Formula; Symmetry; Case; Functional; Remark; Specific surface energy [J/m²]
Pt3AuZn4; P4/mmm; (110) surface, 8.1 Å film; HISS; doubtful: it includes the strain energy of another functional's geometry; 1.6
(10-10) F6 Ge1 K2 Mn1 surface; R-3, rhombohedral; thickness t = 7.0 Å; DFT-r2SCAN; -; 0.1
(010) Al1 Ga1 N1 Sb1 surface; Cc, monoclinic; thickness t = 7.5 Å; DFT (LDA); doubtful: it includes the strain energy of another functional's geometry; 0.8
(010) Ni2 Si2 Y3 surface; Immm, orthorhombic; thickness t = 4.1 Å; DFT (LDA); doubtful: it includes the strain energy of another functional's geometry; 1.6
(11-20) B8 AlP surface; -; thickness t = 5.4 Å; WC; doubtful: it includes the strain energy of another functional's geometry; 1.2
Ba6IrPt; R-3; (11-20) surface, 7.6 Å film; DFT-r2SCAN; -; 0.5
(001) Al1 Se8 V4 surface; F-43m, cubic; thickness t = 5.0 Å; DFT-PBEsol; -; 0.4
(100) Cd5 Hg1 Te6 surface; C2, monoclinic; thickness t = 20.7 Å; TM; doubtful: it includes the strain energy of another functional's geometry; 0.3
LaTaO4; I41/a; (101) surface, 14.6 Å film; DFT-PBEsol; -; 1.0
(110) In1 Mg1 Rh1 Zr1 surface; F-43m, cubic; thickness t = 11.6 Å; DFT-HSE06; doubtful: it includes the strain energy of another functional's geometry; 1.5
(100) Au1 In8 surface; I4/mmm, tetragonal; thickness t = 14.7 Å; HISS; doubtful: it includes the strain energy of another functional's geometry; 0.4
(110) Hf1 Pd1 Ta1 Ti1 surface; P4mm, tetragonal; thickness t = 9.1 Å; DFT-r2SCAN; -; 2.1